DFT results

MgIn5Nb6O24 (space group P-1) was studied in r²SCAN, where its crystallographic density Dx equals 5.90 g/cm³, its E_hull (compound itself excluded from the hull) equals 36 meV atom⁻¹ and its energy of cohesion equals 5.86 eV/atom. Within r²SCAN, ordered Na0.5Li0.5Ba1.5Ca2.5B3N6 (space group Cm, #8) is found to have a cell volume per atom of 15 Å³ per atom. Interstitial H in Sc2HfPd2Sn (space group I41/amd) was studied in r²SCAN, where its Eb of one added H atom equals 0.81 eV, its excess volume of the cell with one added H atom over the pristine cell equals 0.3 Å³ and its change in total magnetic moment of the cell on adding one H atom equals 0.00 μ_B. K2V(PO4)2 (space group P-3, #147) (element: Li) was studied in r²SCAN+U, where its mean lithium binding energy at interstitial sites equals 2.93 eV, its average Li intercalation voltage equals 2.93 V, its ΔV/V0 on Li insertion equals 3.7 % and its energy above the convex hull of competing phases when fully loaded with lithium equals 27 meV atom⁻¹. BiSbSiO6 (space group P312, #149) was studied in r²SCAN, where its magnetic moment equals 0.0 μ_B/atom. Within r²SCAN, TlSmMo2O8 (space group P4/nnc) is found to have an elastic shear modulus of 31 GPa and a modulus of elasticity of 79 GPa. CsSc3Os2Sn (space group I4/mmm, #139) was studied in r²SCAN (remark: the magnetic order is undecided), where its magnetic moment equals 0.0 μ_B/atom. Within r²SCAN, the (0001) surface plane of Ca3Sc8In3S16 (space group R-3m, #166) is found to have a surface formation energy of 0.1 J m-2.